Computed values

Task: estimate the DFT-r2SCAN result for TiCrNi14 (P4/mmm).
Answer: volume 11 Å³/atom